Calculated properties

TiPdAgIn in F-43m, at 4 GPa
functional: PET-OMat-S (machine-learned potential)
frequency of the lowest Γ-point optical mode (negative values denote imaginary frequencies): 109.0 cm⁻¹